ScLaSi (space group P4/nmm)
functional: r2SCAN meta-GGA
reflectivity for light of wavelength 450 nm: 48 %
reflectivity for light of wavelength 550 nm: 50 %
reflectivity for light of wavelength 633 nm: 47 %
reflectivity for light of wavelength 650 nm: 46 %

VMnSb2O8 (space group Cmmm)
functional: r2SCAN+U
3d-projected electron count per Mn site in the occupied bands: 4.9
band center ε_3d − E_VBM of occupied Mn states: -4.21 eV
3d-projected electron count per V site in the occupied bands: 3.0
band center ε_3d − E_VBM of occupied V states: -2.19 eV
5s-projected electron count per Sb site in the occupied bands: 0.7
band center ε_5s − E_VBM of occupied Sb states: -9.79 eV

Be3ZnCsF9 (space group P-6c2)
functional: r2SCAN meta-GGA
minimum beryllium–fluorine bond distance d_min: 1.53 Å
minimum zinc–fluorine bond distance d_min: 2.02 Å
minimum cesium–fluorine bond distance d_min: 2.98 Å

Cd2RuH6 (space group Fm-3m)
functional: r2SCAN meta-GGA
avg. Bader charge (Ru): 0.08 e
avg. Bader charge (Cd): 0.96 e
avg. Bader charge (H): -0.34 e

Ga5MoHf2 (space group I4/mmm)
functional: r2SCAN meta-GGA
volume-normalized absorption cross section of a small nanosphere in water (400–700 nm): 13 μm²/μm³
volume-normalized absorption cross section of a small nanosphere in water (700–1350 nm): 4.5 μm²/μm³

Ga8RuU2 (space group P4/mmm)
functional: r2SCAN meta-GGA
minimum ruthenium–gallium bond distance d_min: 2.53 Å
Ga–Ga nearest-neighbor distance: 2.69 Å
minimum uranium–gallium bond distance d_min: 2.99 Å

ZnIr3Fe2 (space group P4/mmm)
functional: r2SCAN meta-GGA
Fermi-level DOS projected onto Fe 3d orbitals (per eV per Fe atom): 0.41
Fermi-level DOS projected onto Ir 5d orbitals (per eV per Ir atom): 0.30
Fermi-level DOS projected onto Zn 3d orbitals (per eV per Zn atom): 0.010

CuSr2As2 (space group C2/m)
functional: HSE06 hybrid DFT
calculated smallest valence-to-conduction band separation at the same k-point: 0.48 eV
calculated energy gap including spin-orbit interaction: 0.31 eV
calculated direct band gap with SOC: 0.48 eV